Calculated properties

According to DFT (PBE), Na₄Li₂CdCl₈ (I4/mmm) has a highest Γ-point phonon frequency of the simulation cell of 252.1 1/cm.
At the PET-OMat-S (machine-learned potential) level, YScAlInN₄ (Pmm2) shows a highest Γ-point phonon frequency of the simulation cell of 607.8 1/cm.